Computed values

DFT-PBEsol gives neutral antisite aluminum on the gallium sublattice (site 4 of 5) in AlGa5P2As4 in Pmm2 (24 atoms per supercell) a calculated widest gap near the Fermi level of 1.146 eV and a calculated gap between filled and empty levels of 1.146 eV.